Simulation summary

| Formula | Space group | Case | Functional | Remark | Result |
|---|---|---|---|---|---|
| ReMoS4 | P-6m2 | - | rev-vdW-DF2 | - | formation energy -0.8 eV per atom |
| KAg2TaS4 | I-42m, no. 121 | - | DFT (PBE) | - | density 4.474 g/cm³; mean distance to the nearest neighbour 2.479 Å; lattice constant a 6.630 Å; lattice constant c 9.525 Å; mean distance from the Ta site to its 4 nearest neighbours 2.297 Å |
| WMoS4 | P-6m2 | +1.5% biaxial strain in the (0001) plane, other dimensions held | r2SCAN+rVV10 | - | hole mass (harmonic mean over directions) 0.666 m_e; energy relative to the unstrained cell 7.498 meV/atom; mean in-plane stress, positive in tension 4.299 GPa |
| WC-type TaN | - | under uniaxial strain of +2.4% in the [1-100] direction | vdW-DF | without LO-TO splitting | highest zone-center phonon frequency 505 cm⁻¹ |